Computed values

[ωB97M-V/SMD//B3LYP-D4] first intermediate in Mo–O bond rupture by aqueous HF2⁻ attack on a MoO2(OH)–OMoO2OH cluster representing MoO3, 1 further explicit water, etchant at 1 mol/L, a path on which the metal first binds the new group; at this point: with the bond whole and a new group other than water on the metal: Mo–O(leaving group) Wiberg bond index = 0.73, net atomic charge of the molybdenum centre from intrinsic atomic orbitals = 1.92 e, IAO atomic charge on the departing O atom = -0.81 e, Wiberg bond index (WBI) for the new Mo-F bond = 0.56